DFT results

Nb3TiO6 (#148) / DFT (r2SCAN) / r2SCAN Boltzmann-transport lattice thermal conductivity κl along the best-conducting direction at 300 K 13.02 W/mK
CuCd2GaTe4 (I-4), temperature: 300, grain: 20 / DFT (r2SCAN) / r2SCAN Boltzmann-transport lattice thermal conductivity κl along the best-conducting direction at 300 K 4.96 W/mK / isotopically pure average lattice thermal conductivity at 300 K (r2SCAN, BTE) 4.87 W/mK / fractional four-phonon contribution to the inverse lifetime of heat-carrying phonons at 300 K from Boltzmann transport theory at the r2SCAN level 19.0 % / κ-weighted median phonon MFP (r2SCAN, BTE, 300 K) 154.5 nm / κph,a (300 K, r2SCAN BTE) 4.96 W/mK / b-axis lattice thermal conductivity at 300 K from the Boltzmann transport equation with r2SCAN 4.96 W/mK
WZnN2 (#194) / DFT (r2SCAN) / r2SCAN Boltzmann-transport lattice thermal conductivity κl along the best-conducting direction at 300 K 22.28 W/mK
3C-SiC / DFT (r2SCAN) / r2SCAN Boltzmann-transport lattice thermal conductivity κl along the best-conducting direction at 300 K 491.53 W/mK
AgCd2AlS4 (Pmn21), temperature: 300 / r²SCAN+rVV10 / r2SCAN Boltzmann-transport lattice thermal conductivity κl along the best-conducting direction at 300 K 1.78 W/mK / isotopically pure average lattice thermal conductivity at 300 K (r2SCAN, BTE) 1.63 W/mK / fractional four-phonon contribution to the inverse lifetime of heat-carrying phonons at 300 K from Boltzmann transport theory at the r2SCAN level 26.5 % / κ-weighted median phonon MFP (r2SCAN, BTE, 300 K) 59.7 nm / κph,a (300 K, r2SCAN BTE) 1.78 W/mK / b-axis lattice thermal conductivity at 300 K from the Boltzmann transport equation with r2SCAN 1.48 W/mK
PdMgTe (#216), temperature: 300 / DFT (r2SCAN) (remark: without scattering by electrons; metallic, and in good metals electrons carry most of the heat; the lattice part leaves out scattering by electrons, so may be too high) / r2SCAN Boltzmann-transport lattice thermal conductivity κl along the best-conducting direction at 300 K 4.79 W/mK / isotopically pure average lattice thermal conductivity at 300 K (r2SCAN, BTE) 4.87 W/mK / κph,a (300 K, r2SCAN BTE) 4.79 W/mK / b-axis lattice thermal conductivity at 300 K from the Boltzmann transport equation with r2SCAN 4.79 W/mK / κL along c at 300 K (r2SCAN-BTE) 4.79 W/mK
AlCdCuTe3 (#20), temperature: 300 / DFT (r2SCAN) / r2SCAN Boltzmann-transport lattice thermal conductivity κl along the best-conducting direction at 300 K 4.99 W/mK / isotopically pure average lattice thermal conductivity at 300 K (r2SCAN, BTE) 4.41 W/mK / fractional four-phonon contribution to the inverse lifetime of heat-carrying phonons at 300 K from Boltzmann transport theory at the r2SCAN level 16.8 % / κ-weighted median phonon MFP (r2SCAN, BTE, 300 K) 126.8 nm / κph,a (300 K, r2SCAN BTE) 3.37 W/mK / b-axis lattice thermal conductivity at 300 K from the Boltzmann transport equation with r2SCAN 4.70 W/mK
HgMgSe2 (#122), temperature: 300 / r²SCAN+rVV10 / r2SCAN Boltzmann-transport lattice thermal conductivity κl along the best-conducting direction at 300 K 0.72 W/mK / isotopically pure average lattice thermal conductivity at 300 K (r2SCAN, BTE) 0.65 W/mK / fractional four-phonon contribution to the inverse lifetime of heat-carrying phonons at 300 K from Boltzmann transport theory at the r2SCAN level 38.0 % / κ-weighted median phonon MFP (r2SCAN, BTE, 300 K) 8.6 nm / κph,a (300 K, r2SCAN BTE) 0.60 W/mK / b-axis lattice thermal conductivity at 300 K from the Boltzmann transport equation with r2SCAN 0.60 W/mK